Calculations on the dissociation step *Ru(PF2)2(PF3) → *Ru(PF2)2 + *PF3 on the (0001) facet of Ru with harmonic transition-state theory on optB88-vdW//rev-vdW-DF2 (remark: the same calculation in rev-vdW-DF2 missed its lab check on barriers) yield a base-10 logarithm of the per-site reverse rate constant in s⁻¹ at 300 °C and unit coverages of 9.5.
With harmonic transition-state theory on r2SCAN+rVV10//rev-vdW-DF2, we obtain for the surface reaction Si2H6_ad → SiH3SiH2_ad + H_ad on Si-terminated MoSi2(112) (tetragonal phase) in the presence of 19.4 coadsorbed Mo per nm² (1.24 nm² cell) (remark: the same calculation in rev-vdW-DF2 missed its lab check on clean surfaces' barriers; an adsorbed state may be short-lived; a pose with a barely broken bond is lower; the surface itself rearranges; the layer rearranges into a lower form than its reference; only an estimate, as no saddle converged) a base-10 logarithm of the per-site reverse rate constant in s⁻¹ at 300 °C and unit coverages of 4.3.
With harmonic transition-state theory on rev-vdW-DF2, we obtain for Zn(C2H5)2* + MoF5* → Zn(C2H5)2F* + MoF4* on Mo(110) (remark: this method missed its lab check on barriers; a bond is so stretched that an adsorbate may be little more than its pieces; no saddle, as the path falls straight to the products) a base-10 logarithm of the per-site reverse rate constant in s⁻¹ at 300 °C and unit coverages of 8.4.
With harmonic transition-state theory on RPBE//rev-vdW-DF2, we obtain for the reaction Ti(N(CH3)2)3(Cp)* → Ti(cyclo[CCHCHCHCH])(N(CH3)2)3* + H* on Si-terminated C49-TiSi2(021) (axes a < c < b) a base-10 logarithm of the per-site reverse rate constant in s⁻¹ at 300 °C and unit coverages of 3.7 and a log10 of the reactive uptake coefficient per gas-surface collision at T = 300 °C of -24.7.